[optB88-vdW//r2SCAN+rVV10] amorphous HfO2 with no terminating surface groups, reaction [C2H6N]* + HfCl4 → Cl* + [C2H6N]HfCl3* at a full inhibitor layer of (dimethylamino)trimethylsilane (bound by SiMe3(NMe2) → SiC3H9* + C2H6N*; 0.8 per nm²), lateral cell area: 1.19 nm² (remark: not checked against measurements; one patch of a glass that a learned potential made; other bonds change too): reaction energy between isolated reactants and isolated products = -0.22 eV
[r2SCAN+rVV10 with HSE06 band edges] ZnTe, C interstitial (remark: a lower state may be missing): highest stable charge state = 1 e, lowest stable charge state q = -2 e
[transition-state theory with Eckart tunneling on PW6B95-D3(BJ)//ωB97X-D3(BJ)] the gas-phase insertion MoF6 + SiCl2 → Mo(SiCl2F)F5 (remark: the same calculation in ωB97M-V missed its lab check on rates; may be far slower at low pressure): log10(k∞/cm³ molecule⁻¹ s⁻¹) at 100 °C = -18.4, log10(k∞/cm³ molecule⁻¹ s⁻¹) at 200 °C = -17.5, log10(k∞/cm³ molecule⁻¹ s⁻¹) at 300 °C = -16.9, log10(k∞/cm³ molecule⁻¹ s⁻¹) at 400 °C = -16.5
[detailed balance with unit sticking on optB88-vdW//rev-vdW-DF2] adsorbed SiH3CH3 on Ni/Si-terminated NiSi(111) (remark: the same calculation in rev-vdW-DF2 missed its lab check on binding energies): log10 of the desorption rate constant in s⁻¹ at 200 °C = 10.7, log10 of the desorption rate constant in s⁻¹ at 300 °C = 11.3, log10 of the desorption rate constant in s⁻¹ at 400 °C = 11.8
[rev-vdW-DF2//PBE0-D3(BJ)] gas-phase reaction SiCl3I → SiCl3 + I: molar reaction enthalpy at 298 K = 281.4 kJ/mol
[PBEsol on HSE06 geometries] model 2 of the SiO2/Si(001) interface, regular Si-Si bond with added H and NH2 (charge 0; 0.4 Å into the Si from the interface; nearest its centre are Si at 0.5 Å, O at 1.4 Å and O at 1.5 Å) in a stack (remark: atoms' shifts narrowly missed their lab check; one small model of the interface): initial-state Si 2p binding energy shift due to the defect, for a single atom 4.0 Å from the defect centre = -0.01 eV, initial-state O 1s binding energy shift due to the defect, for a single atom 4.1 Å from the defect centre = 0.05 eV, initial-state Si 2p binding energy shift due to the defect, for a single atom 4.2 Å from the defect centre = -0.01 eV, defect-induced Si 2p XPS binding energy shift in the initial-state approximation for the one atom of the lower-valued of 2 types located 4.4 Å from the center of the defect = -0.11 eV, change in Si 2p binding energy on introducing the defect (initial-state model, single atom, higher in value of 2 kinds of site 4.4 Å from the defect centre) = 0.18 eV, initial-state O 1s binding energy shift due to the defect, for a single atom 4.4 Å from the defect centre = -0.06 eV
[LAK ΔSCF on r2SCAN geometries] a-InGaZnO4 cooled at a rate of 270 × 10¹² K/s, O atom (neighbours Zn at 1.87 Å (which has 4 O), Zn at 1.94 Å (5 O), Zn at 2.01 Å (5 O), Ga at 2.06 Å (4 O); 3.72 Å from the defect) at interstitial H (charge -1; as H on metal; nearest metals Ga at 1.7 Å, In at 2.3 Å, Ga at 2.5 Å, Ga at 2.6 Å and Zn at 3.1 Å) (remark: not checked against measurements; a learned potential made the glass; usually not the lowest form at this charge; without the cell's charged background, about 0.2 eV higher per unit of positive charge): ΔBE(O 1s) relative to the O mean in the defect-free film = -0.17 eV
[r2SCAN+rVV10] ZrO2:Yb (Pca2₁, 6.25% cation-site substitution, 1.56% of O sites vacant for charge balance), zero stress, one Zr30Yb2O63 SQS supercell, coherent switching, oxygen moving across the cation planes, Pbcm pathway (remark: 4f levels left out): transition-state volume per cation = 33.34 Å^3, calculated energy gap (at the transition state) = 3.51 eV
[rev-vdW-DF2//r2SCAN+rVV10] methylated amorphous SiO2 with 2.8 Si-CH3/nm² and 1.4 OH/nm² (model of SiOCH), reaction OH* + benzotriazole → C6H4N3* + H2O, lateral cell area: 1.45 nm² (remark: not checked against measurements; one patch of a glass that a learned potential made; the slab may have a lower form): reaction energy to the adsorbed products, relative to the separated reactants = 0.06 eV, reaction energy between isolated reactants and isolated products = 0.31 eV, E_des of the gaseous product = 0.25 eV
[LDA] Ba-substituted perovskite SrTiO3 (3 Ba on Sr sites per 4 formula units), lowest arrangement found, (111) film clamped to the lattice of SrRuO3, space group Pm, pseudocubic axes a ≤ b ≤ c, single domain at 0 K and fixed strain (remark: the same calculation in r2SCAN+rVV10 missed its lab check; functionals disagree over twofold along one direction; for one orientation of the dopants; the cell is polar, so this may be a frozen ferroelectric's response; omits the quantum motion that keeps real SrTiO3 non-polar): min. principal dielectric constant (static) = 198, second-largest principal static dielectric constant = 221, largest principal component of the total (electronic + ionic) static dielectric tensor = 263
[r2SCAN on r2SCAN+rVV10 geometries] bare Mo(110), reacted Si2Cl6 (split into 2 × ClSi (on Mo) and 4 × Cl (on Mo)), coverage 0.89 per nm² (remark: other products may be lower): work function of the adsorbate-covered surface = 4.83 eV
[HSE06 on r2SCAN geometries] amorphous In-Ga-Zn oxide (In:Ga:Zn = 2:1:3), In atom (neighbours O at 2.11, 2.13, 2.18, 2.22, 2.27 and 2.36 Å; nearest metal In at 3.07 Å; 4.39 Å from the defect) at an O vacancy holding one H (charge 0; as H on metal; the missing O was bonded to 2 In, 1 Ga and 1 Zn; nearest metals In at 1.7 Å, In at 1.8 Å, Ga at 2.5 Å, Zn at 2.6 Å and Zn at 3.2 Å) (remark: a learned potential made the glass; this form is never the stable one in HSE06): local s spin magnetization inside the PAW sphere = -0.001 electrons, p-orbital spin population in the atom's PAW sphere = -0.001 electrons, d-orbital spin population in the atom's PAW sphere = 0.000 electrons
[rev-vdW-DF2] Ru(cyclo[CH2CHCHCHCHCH])(cymene) adsorbed on Ru(10-15), cymene: p-cymene (remark: this method missed its lab check): formation energy, ΔE_form, using solid Ru, CH4 gas and H2 gas as references = 10.28 eV
[r2SCAN+rVV10] regular Zn-O bond near the a-Al2O3/a-InGa3Zn2O8 interface, 0.5 Å into the amorphous InGa3Zn2O8 from interface 2, total charge 0, reaction: among the atoms of Zn-O + H2O, a step that breaks O-Al, Al-O and O-H and forms In-O, O-Al and O-H (remark: one path at one site in one model; not checked against measurements): ΔE = E_final − E_initial = 0.22 eV
[r2SCAN+rVV10//rev-vdW-DF2] RhF on I-precovered Rh(111) (4.0 I/nm²), simulation cell of 1.01 nm² in the surface plane (remark: the same calculation in rev-vdW-DF2 missed its lab check on clean surfaces; the slab's lower magnetic state isn't used): formation energy, ΔE_form, using solid Rh, HF gas and H2 gas as references = 1.14 eV, ΔΔE_ads vs. clean surface (positive = weaker binding) = 0.12 eV
[TASK on r2SCAN geometries] zinc-blende SiC (3C, F-43m) with 3.12% Al substitution on the C sublattice (1.5×10²¹ dopants/cm³), periodically repeated neutral dopants, lattice constants fixed at the undoped r2SCAN values, no SOC (remark: not checked against measurements): band velocity relative to the undoped band's (corrected for the array's band folding, valence band, at the level that one hole per dopant would reach) = 0.93, unfolded valence-band spectral weight retained at the filling level for one hole per dopant atom = 66 %, share of the band on Al (valence band, at the level that one hole per dopant would reach) = 0.7 %, share of the band on the replaced atom before doping (valence band, at the level that one hole per dopant would reach) = 2.3 %
[transition-state theory on HSE06-D3(BJ)//r2SCAN+rVV10] amorphous Si3N4 surface with 4.3 NH2 nm⁻² and 4.3 NH nm⁻², reaction PH2(tBu) → C4H10P* + H* (by P-H scission, with the H going to the surface's N, opening one of the surface's Si-N bonds; PH2(tBu) = (tert-butyl)phosphine), surface cell area 1.16 nm², p = 10 Pa (remark: r2SCAN+rVV10 missed its lab check on sticking probabilities; its edge-sharing tetrahedra may be unusually reactive; one patch of a glass that a learned potential made; the slab has a lower form): Arrhenius activation energy Ea with the adsorbed state as initial state, T = 250 °C = 1.77 eV, log10(k/s⁻¹) from the adsorbed state at 250 °C = -5.6, log10(k_−1/s⁻¹) for the reverse step at 250 °C = 4.4, log10 of the site-normalised forward rate (s⁻¹) at 250 °C, reverse step neglected = -12.3
[r2SCAN] Ta2Si (space group I4/mcm), Si on Ta's site: defect relaxation volume (192-site supercell) = -3.6 Å^3, distance from the point-defect atom to the closest tantalum atom = 2.62 Å, Si defect-atom offset from the site center, Δr = 0.19 Å, QTAIM charge of the Si defect atom = -0.28 e
[PBEsol on r2SCAN geometries] Rh on Ta's site in amorphous Ru50Ta50, mean over sites (remark: not checked against measurements; a learned potential made the glass; only 2 sites gave a value; sites were chosen for an easy hop of the host's atom): energy gained on bringing a Ta vacancy from far away to a neighbouring site = -0.09 eV, barrier to jump into a neighbouring Ta vacancy = 1.26 eV
[HISS] oxygen interstitial (O_i) in amorphous In-Zn oxide with In:Zn = 5:1 (remark: a learned potential made the glass; not checked against measurements, and a related check on crystals missed): site-to-site variation (standard deviation) of the 0/-2 defect level = 0.18 eV, SD over sites of the (0/-2) CTL above the VBM = 0.23 eV
[HSE06] Hf0.5Zr0.5O2 with the monoclinic P21/c structure and dual cation substitution by Al (3.12%) and Ta (3.12%), fully relaxed, single Hf15Zr15AlTaO64 SQS (remark: not checked against measurements): shortest edge length of the pseudo-cubic unit cell = 5.122 Å, middle pseudocubic lattice parameter = 5.158 Å, longest pseudocubic lattice constant = 5.310 Å
[scalar-relativistic CCSD(T)] isolated neutral H–Ba diatomic system, vs. Ecm, classical scattering on the repulsive part of V(r), lowest state found (remark: not checked against measurements): momentum transfer cross-section σmt at a collision energy of 100 eV = 1.42 Å², momentum transfer cross-section σmt at a collision energy of 300 eV = 0.632 Å²
[optB88-vdW//rev-vdW-DF2] AlH3Cl on Cu(111) (remark: the same calculation in rev-vdW-DF2 missed its lab check; some starts fell apart, so it may be short-lived): formation energy, ΔE_form, using solid Al, HCl gas and H2 gas as references = -2.05 eV
[r2SCAN ΔSCF on r2SCAN+rVV10 geometries] OH- and H-passivated Si(100)-2×1 (one of each per dimer, OH lining one side of the row and H the other), C atom (in C4F5; bonded to 2 F and C; 1.1 Å above the adsorbate-free surface's top heavy atom) of reacted hexafluorobutadiene (split into C4F5 (on Si) and F (on Si)), at a coverage of 0.85/nm² (remark: not checked against measurements; other products may be lower): ΔBE_initial-state(C 1s) vs. C bonded to 2 F and C in C4F6(g) = -0.34 eV
[r2SCAN] bulk GaAs (F-43m) in which 1.56% of the arsenic sites are occupied by bismuth (impurity density 3.4×10²⁰ cm⁻³), periodic neutral impurities, r2SCAN lattice of the undoped host (remark: not checked against measurements): calculated energy gap change attributable purely to doping-induced lattice strain = -0.044 eV
[r2SCAN] cubic GaAs (space group F-43m), sheared along [-1-12] on (111), cell otherwise free to relax: strain energy at 21% shear strain = 137.7 meV atom⁻¹, strain energy at 24.5% shear strain = 186.0 meV atom⁻¹, strain energy at 28% shear strain = 238.1 meV atom⁻¹, strain energy at 31.5% shear strain = 291.4 meV atom⁻¹, strain energy at 35% shear strain = 341.2 meV atom⁻¹
[r2SCAN] interstitial H in a non-crystalline In-Ga-Zn mixed oxide (In:Ga:Zn = 3:1:1 by moles of metal), charge state -1, H bonded to Zn (1.72 Å) and In (1.76 Å), closest O 2.22 Å away from H (remark: a learned potential made the glass; this method's wavenumbers just missed their lab check): ω_max of H (harmonic) = 1832 cm^-1, QB(H) = -0.41 e
[r2SCAN ΔSCF] monoclinic HfO2(010) film with Mo(110) top and bottom electrodes and 5.6 × 10¹⁴ cm⁻² of extra oxygen, Mo atom (bonded to 1 O at 2.00 Å and 10 Mo at 2.57 to 3.18 Å; in the electrode's outer plane) in a stack (remark: atoms' shifts narrowly missed their lab check; one small model of the interface): EB(Mo 3d5/2) relative to EF, calibrated to one measured peak = 227.96 eV, Mo 3d chemical shift from the mean binding energy in the electrode interior = -0.18 eV
[PBEsol] anatase TiO2 with 2 Gd for Ti and 1 O vacancy in 16 formula units, lowest arrangement found, stress-free, space group P1, the ideal anatase cell's axes a ≤ b (remark: not checked against measurements; the anatase cell is probably only metastable; includes local shifts around the defects): site-averaged Ti polar displacement δa = 0.010 Å, average b-axis polar displacement of titanium atoms = 0.010 Å, average c-axis polar displacement of titanium atoms = 0.037 Å
[r2SCAN+rVV10] unsupported (110) thin film of fluorite-structured CeO2 (Fm-3m) with 7 cation layers, unpassivated (remark: not checked against measurements): longitudinal surface stress along the 5.43 Å edge of the surface cell (negative if compressive) = -0.50 N/m, surface stress τ transverse to the 5.43 Å unit-cell edge (τ > 0 tensile) = 3.64 N/m, magnitude of the surface shear stress along the 5.43 Å cell edge = 0.01 N/m
[ωB97M-V//ωB97X-D3(BJ)] unimolecular decomposition of the free SiFI2 cation to I + SiFI⁺ (remark: not checked against measurements): dissociation energy at 0 K = 3.15 eV
[PBEsol] (21-32) twin in AlB2-type TiB2 (remark: not checked against measurements): specific grain boundary energy = 3.645 J/m²